First-principles data

crystal, space group, functional, ΔH_f [eV atom⁻¹]
BaSrCa5, C2/c, r2SCAN, 0.06